{"compound": "an N vacancy with added F near the interface of Al2SiO5 on GaN(0001)", "system": "1.5 Å into the GaN from interface 1, the Ga face, (0001), of GaN against Al2SiO5", "method": "DFT-r2SCAN", "remark": "one site in one model; the defect moves or rebonds away from this site; not checked against measurements", "binding energy Eb referenced to an isolated F atom, positive for a bound state, with the defect charge unchanged at +1 [eV]": 3.76}
{"compound": "near-interface V_O–F defect in the a-Al2O3/β-Ga2O3(-201) stack", "system": "3.1 Å into the amorphous Al2O3 from interface 1", "method": "HISS", "remark": "one site in one model; not checked against measurements", "binding energy Eb referenced to an isolated F atom, positive for a bound state, with the defect charge unchanged at +1 [eV]": 7.54}